First-principles data

Compound  Case  Functional  Wiberg bond order of the new Zr–F bond
the second intermediate in the aqueous cleavage of the Zr-O bond of Zr(OH)3-OZr(OH)3 (a cluster model of ZrO2) by two HF  3 further explicit waters, etchant at 1 mol/L, its parts already together, a path on which the metal first binds the new group; at this point: with the bond whole and a new group other than water on the metal  ωB97M-V/SMD//B3LYP-D4  0.61